| formula | symmetry | system | theory | result |
|---|---|---|---|---|
| Ba4BiSbO | I4mm, #107 | - | HSE06+SOC | 600 K intrinsic carrier concentration 1.7e+16 per cm³; 900 K intrinsic carrier concentration 3.5e+17 per cm³ |
| ZnIr2Se4 | Fd-3m, #227 | - | r²SCAN | wavenumber of the most intense infrared band 166 cm⁻¹; band strength A of the most intense IR absorption 68.4 km/mol; ΣI_IR 217 km/mol; largest ω_LO among the polar modes 251 cm⁻¹ |
| LiMnBO3 | P-6, #174 | 600 K | r²SCAN+U | median speed of heat-carrying phonons along the lowest-κ direction 3.3 km/s; median τ of heat-carrying phonons along the direction of lowest κ 7.0 ps |
| Ba2Ca2As2O | I4/mmm, #139 | 300 K | r²SCAN+rVV10 | phonon frequency below which 50% of the heat is carried 45 cm⁻¹; phonon frequency below which 90% of the heat is carried 220 cm⁻¹ |